Computed values

Q: What does LDA give for Ca1 O6 Se1 Sn1 (P312)?
A: The bulk modulus B is 120 GPa.